With CCSD(T)//ωB97X-D3(BJ), we obtain for the gas-phase ion-pair formation e⁻ + Ru(OMe)3 → Ru(OMe)2⁻ + OCH3⁺ (rearranged) + e⁻ (remark: not checked against measurements) a 0 K thermochemical limit for the reaction of 8.49 eV.

Calculations on Pt on Ti's site in tetragonal SrTiO3 (I4/mcm) (charge +1, spin 1/2, about C1 symmetry, nucleus: O with 1 Pt at 1.95 Å, 1 Ti at 2.01 Å and 2 Sr at 2.65 to 2.69 Å, 1.95 Å from the atom with the most spin) with hybrid DFT (HSE06) (remark: some of the distortion may be the host's own) yield a ¹⁷O A-tensor eigenvalue of smallest magnitude of 8.25 MHz, a principal component of A(¹⁷O) with the second-largest magnitude of 9.58 MHz, an oxygen-17 hyperfine interaction tensor eigenvalue farthest from zero of -35.9 MHz and a core spin-polarisation contribution to A_iso(¹⁷O) of 11.8 MHz.

With harmonic transition-state theory on RPBE//rev-vdW-DF2, we obtain for the reaction Al(CH3CH(CH2)CH3)2(CH3O)* → Al(CH3CH(CH2)CH3)2* + CH3O* on Al-terminated D023-ZrAl3(110) a log10 of the rate constant of the forward reaction in s⁻¹ at 200 °C of 6.8, a log10 of the rate constant of the forward reaction in s⁻¹ at 300 °C of 8.0, a log10 of the rate constant of the forward reaction in s⁻¹ at 400 °C of 8.8, a log10 of the reverse rate constant in s⁻¹ at 300 °C, per site at unit coverages of 7.0 and a reactive sticking coefficient at 300 °C (log10) of -6.5.

With r2SCAN with half a core hole, we obtain for an O atom (neighbours Ga at 1.83 Å (which has 5 O), Ga at 1.86 Å (5 O), In at 2.17 Å (6 O)) in amorphous oxide of In and Ga in the atomic ratio 1:2 (defect-free, melt-quenched sample 6, broadened by 1 eV, energy scale aligned to the experimental peak of ZnO) (remark: such values missed their lab check; a learned potential made the glass) a rising-edge energy at 0.25 Mb in the O K-edge absorption spectrum of 532.53 eV, an O K-edge absorption centroid position in the 528–548 eV window of 539.48 eV, a 1st peak energy in O K-XANES (of 2 peaks) of 534.5 eV and an O K-edge XAS peak position (peak 2 of 2) of 540.4 eV.

Calculations on an As substitutional paired with a Mg substitutional in C (carbon) (No. 227) (charge 0, spin 1/2, about C3v symmetry, nucleus: C with 3 C at 1.52 to 1.53 Å and 1 As at 1.83 Å, 1.83 Å from the atom with the most spin, mean of 3 alike) with PBEsol on HSE06 geometries yield a ¹³C Fermi contact term a of 11.5 MHz, an anisotropic ¹³C HFC A_aniso (A∥ = A_iso + 2A_aniso) of 2.87 MHz and a Voronoi spin population of the atom of 0.026 electrons.

With r2SCAN-D4/SMD//B3LYP-D4, we obtain for aqueous-phase scission of the zirconium–oxygen bond in Zr(OH)F2-OZr(OH)3 (a molecular model for ZrO2) by the F⁻ ion (3 extra explicit H2O, [etchant] = 1 M, incoming ligand coordinates to the metal first) (remark: this method missed its lab check; includes the metal's uptake of water; the metal may hold too few waters; forms with a further bridge, which can be much lower, were left out) a Gibbs energy ΔG of the post-reactive complex relative to the reactants at infinite separation (25 °C) of -86.5 kJ/mol.

Calculations on the second intermediate along the pathway by which H3PO4 breaks the Sn–O bond of Sn(OH)3-OSn(OH)3 (a cluster representing SnO2) in water (2 further explicit waters, etchant at 1 mol/L, a path on which the metal first binds the new group; at this point: with the bond whole and a new group other than water on the metal) with ωB97M-V/SMD//B3LYP-D4 yield a Wiberg bond index of the Sn–O bond to the leaving group of 0.37, an IAO partial charge of the central Sn of 1.96 e and a charge of the departing O atom in the intrinsic atomic orbital basis of -0.84 e.

With hybrid DFT (HSE06), we obtain for a Ge DB (three Ge back bonds) with the DB atom replaced by N near the GeO2/Ge(001) interface (0.8 Å from interface 1 on the Ge side) (remark: one site in one model) an integrated spin density in charge state 0 of 0.00 μB, a shortest interatomic distance from the N atom to a bonded neighbour, Ge, charge state 0 of 1.907 Å and an intrinsic atomic orbital (IAO) partial charge of N in charge state 0 of -0.87 e.